First-principles data

## Ac2NiNpO8 in P-1
r²SCAN+U results
number of electrons in occupied 3d states per Ni atom: 8.0
band center ε_3d − E_VBM of occupied Ni states: -3.35 eV
number of electrons in occupied 6d states per Ac atom: 1.0
band center ε_6d − E_VBM of occupied Ac states: -2.70 eV
number of electrons in occupied 5f states per Ac atom: 0.4
band center ε_5f − E_VBM of occupied Ac states: -2.13 eV

## NbNi4Al3 in R-3m
r2SCAN results
DOS at E_F: 0.58 per eV per atom

## ZnCm6Si2S14 in P3
HSE06 results
calculated direct band gap: 3.05 eV
bandgap calculated with spin–orbit coupling (SOC): 2.85 eV

## Ba2LaPdO6 in Fm-3m
r2SCAN results
mean Bader atomic volume of barium: 23.9 Å^3
mean Bader atomic volume of lanthanum: 16.8 Å^3
mean Bader atomic volume of palladium: 10.2 Å^3
mean Bader atomic volume of oxygen: 13.7 Å^3

## VMnAl in I4mm
r2SCAN results
slope of ln(magnetic moment) vs. ln(volume): 1.41
bulk modulus of elasticity: 104 GPa

## La3ZrZn4 in P4/mmm
r2SCAN results
ΔE_f: -0.28 eV per atom

## C7H3F3O2 in P21/c
r²SCAN+rVV10 results
conduction-band effective mass: 5.00 m_0

## FeAuZn6 in P4/mmm
r2SCAN results
Fe 3d partial density of states at the Fermi level per eV per Fe atom: 1.00
Au 5d partial density of states at the Fermi level per eV per Au atom: 0.092
Zn 3d partial density of states at the Fermi level per eV per Zn atom: 0.009

## Fr3PdF7 in P4/mbm
r2SCAN results
Pd–F nearest-neighbor distance: 1.92 Å
Fr–F nearest-neighbor distance: 3.03 Å

## AgNiF3 in Pnma
r²SCAN+U results
conduction-band effective mass: 0.47 m_0

## Pa3PuO8 in Pm-3m
r²SCAN+U results
number of electrons in occupied 6d states per Pa atom: 1.4
E_F-referenced center of mass of the occupied Pa 6d partial DOS: -6.86 eV
number of electrons in occupied 5f states per Pa atom: 1.6
E_F-referenced center of mass of the occupied Pa 5f partial DOS: -3.56 eV
number of electrons in occupied 6d states per Pu atom: 1.2
E_F-referenced center of mass of the occupied Pu 6d partial DOS: -6.40 eV

## Ca3Mg3Ga8 in Immm
r2SCAN results
L* value: 82
color coordinate a*: 0.00
colour coordinate b*: -4
CIELAB chroma C*: 4